Simulation summary

We ran DFT (r2SCAN) on the zirconium ruthenium telluride ZrRuTe [F-43m, #216] and found that its volume is 20.8 Å³ per atom.